[HSE06 on r2SCAN+rVV10 geometries] free-standing (001) slab of tetragonal (P42/nmc) Hf₀.₅Zr₀.₅O₂ with 6 cation layers, indexed with a 3.6 × 3.6 × 5.2 Å unit cell, Hf and Zr alternating plane by plane, lateral cell vectors relaxed, areas per the as-cut cell, unpassivated faces (remark: not checked against measurements; the film left that phase as it relaxed, and what it became depends on the search; the k-mesh can miss a band edge): electron affinity averaged over both surfaces = 3.12 eV
[one-shot HSE06 on r2SCAN+rVV10 orbitals and geometries] antipolar Pbca HfO₂ (211) slab in vacuum (5 cation layers), O exchanged for NH on both surfaces at 4 per 89 Å² each, indexed to lattice parameters 10.0, 5.2 and 5.0 Å (remark: not checked against measurements; sensitive to the arrangement of H; the k-mesh can miss a band edge): electron affinity from the bulk CBM, averaged over both surfaces = 1.30 eV